Compound, Symmetry, Case, experiment, Functional, Smallest vertical quasi-particle gap at the G₀W₀ level with an r²SCAN reference [eV], Smallest vertical gap minus band gap by single-shot GW on r2SCAN orbitals [eV]
orthorhombic C3HSe, Cmcm, start: r²SCAN, -, G0W0 from r2SCAN, 3.01, 0.14
cubic Rb2SeCl6, Fm-3m, start: r²SCAN, -, G0W0 from r2SCAN, 4.46, 0.28
ZnIn2S4, P3m1, start: r²SCAN, "ZnIn2S4 (hexagonal, P63mc): optical gap = 2.44 eV (powder, hydrothermal flower-like particles about 1 um across, approximate value, UV-vis diffuse reflectance)", G0W0 from r2SCAN, 1.36, 0.00
tetragonal sodium magnesium arsenide (NaMgAs), P4/nmm, start: r²SCAN, -, G0W0 from r2SCAN, 2.36, 0.00
orthorhombic MgCs2SiO4, Cmc21, start: r²SCAN, -, G0W0 from r2SCAN, 6.96, 0.01
orthorhombic CsClO2, Cmcm, -, -, G0W0 from r2SCAN, 6.27, 0.21
tetragonal potassium vanadium oxide (K3VO4), I-42m, -, -, G0W0 from r2SCAN, 6.22, 0.07
rhombohedral gallium rhodium oxide (GaRhO3), R3c, start: r²SCAN, -, G0W0 from r2SCAN, 2.87, 0.07